Computed values

| crystal | case | theory | remark | result |
|---|---|---|---|---|
| clean amorphous InGaZnO4 | surface Zn atom (bonded to 3 O, and to Cl of the adsorbate; 1.7 Å below the adsorbate-free surface's top heavy atom) beside reacted SiHCl3 (split into Cl2HSi (on O and Zn) and Cl (on Ga)), surface concentration Γ = 0.86 nm⁻² | PBEsol ΔSCF on r2SCAN+rVV10 geometries | its lab check passed, but had no case like this; one small patch, and a learned potential made the glass; other products may be lower | XPS chemical shift of Zn 2p3/2 from the substrate component 0.48 eV |
| hydroxylated wurtzite ZnO(0001) (5.6 bridging OH/nm²) | surface Zn atom (bonded to 3 O; 1.6 Å below the adsorbate-free surface's top heavy atom; one of 2 alike) beside intact adsorbed aniline, surface concentration Γ = 0.92 nm⁻² | r2SCAN ΔSCF on r2SCAN+rVV10 geometries | the slab has an unscreened polarization field; the slab's own field lowers the top's lines by roughly 0.2 eV against the substrate's; a bond of the surface opens | XPS chemical shift of Zn 2p3/2 from the substrate component 0.73 eV; initial-state Zn 2p3/2 chemical shift referenced to the substrate signal 0.83 eV |
| Si0.5Ge0.5(100)(2×1) surface with one hydrogen atom bonded to each end of every dimer | Zn atom (in C2H5Zn; bonded to C, and to Ge of the surface) of reacted ZnEt2 (split into C2H5Zn (on Ge) and C2H5 (on Si)), surface concentration Γ = 0.82 nm⁻² | HSE06 ΔSCF on r2SCAN+rVV10 geometries | not checked against measurements; one random arrangement of the alloy; other products may be lower | core-level Zn 2p3/2 binding-energy shift (relative to Zn bonded to 2 C in gaseous ZnEt2) -1.17 eV |
| (101) face of alpha-cristobalite SiO2 carrying 4.9 hydroxyls per square nanometre as single silanols | Zn atom (bonded to 2 Cl, and to 2 O of the surface) of intact adsorbed ZnCl2, surface concentration Γ = 0.61 nm⁻² | HSE06 ΔSCF on r2SCAN+rVV10 geometries | not checked against measurements | Zn 2p3/2 binding energy shift relative to Zn bonded to 2 Cl in gas-phase ZnCl2 -2.41 eV |